[DFT-PBEsol] tetragonal Ge1 La2 Ru2 Si1 (space group P4mm), at 8 GPa: density of states within about 0.2 eV of the Fermi level = 0.756 states/eV per atom
[r2SCAN+D4] orthorhombic Al4 As4 Ga1 Sb1 (space group Imm2), at 6 GPa: calculated smallest direct gap = 0.993 eV
[DFT-r2SCAN] rhombohedral Mg1 S8 Si2 Zn3 (space group R-3m) (remark: doubtful): mean electronic relative permittivity = 6.768, long-wavelength refractive index (mean over directions) = 2.602
[DFT-r2SCAN] rhombohedral Al4C3 (space group R-3m), +1% uniaxial strain along [11-20]: lattice constant c = 24.90 Å, density = 2.971 g/cm³, mean distance to the nearest neighbour = 1.961 Å, shortest distance from Al to its first shell of neighbours = 1.914 Å, longest distance from Al to its first shell of neighbours = 2.181 Å, mean transverse strain = -0.210 %; vs measured: unstrained Al4C3 (R-3m): a = 3.33, c = 24.89 Å (X-ray diffraction); unstrained Al4C3 (hexagonal, R-3m): density 2.95 g/cm³ (298 K)
[HISS] NaAgCdSiTe4 (space group I-4): calculated band gap = 2.39 eV
[DFT-r2SCAN] rhombohedral Br6 Cs1 W1 (space group R-3m), +4.5% biaxial strain in the (0001) plane: strain normal to the (0001) plane = -1.356 %
[DFT-PBEsol] MoNi3 (space group Pmmm), on the lattice of MoPt3 (remark: without LO-TO splitting): highest zone-center phonon = 151 cm⁻¹
[DFT-PBEsol] triclinic Mn1 S4 V2 (space group P-1) (remark: not the ground state; doubtful): largest spin moment on one atom = 2.775 μB
[r2SCAN+D3(BJ)] K3ZnF6 (space group P-1): formation energy = -2.62 eV per atom
[PET-MAD-S 1.6 (machine-learned potential)] CsAuH2 (space group R-3m) (remark: doubtful: it relaxed to a cell whose proportions differ from the given one's by over 8%): elastic constant C44 = 8.78 GPa, Poisson's ratio (Hill average) = 0.210, longitudinal speed of sound in a polycrystal = 2.062 km/s, transverse speed of sound in a polycrystal = 1.249 km/s, elastic Debye temperature = 136.4 K
[DFT-r2SCAN] cubic Ge1 Ir1 V1 (space group F-43m): formation energy = -0.58 eV per atom
[SevenNet-l3i5 (machine-learned potential)] monoclinic Nb8 Ta3 W1 (space group C2/m): volume = 18.2 Å³ per atom
[DFT-r2SCAN] wurtzite SiGe (space group P63mc): energy relative to the zinc blende structure = 13.88 meV/atom
[DFT-PBEsol] trigonal Ag2 Cu1 Pt3 (space group P-3m1), -2% uniaxial strain along [11-20] (remark: without LO-TO splitting): highest zone-center phonon = 242 cm⁻¹
[DFT-PBEsol] orthorhombic Hg3 Pb1 S2 Te2 (space group Amm2): calculated smallest direct gap = 0.589 eV
[PBEsol+DMFT] tetragonal Cu1 Pd5 Ti2 (space group I4/mmm), -3.6% biaxial strain in the (001) plane: largest lasting moment of a d shell in the paramagnet = 0.489 μB, largest instantaneous moment of a d shell = 1.654 μB, mass enhancement of the quasiparticles = 1.365